DFT results

Within vdW-DF, Sr2ScAuO6 (space group Fm-3m) (remark: doubtful: it includes the strain energy of another functional's geometry) is found to have an E_form of -2.26 eV per atom. NiCuAl2 (space group Imm2) was studied in RPA@r2SCAN (remark: doubtful: it includes the strain energy of another functional's geometry), where its E_form equals -0.28 eV per atom.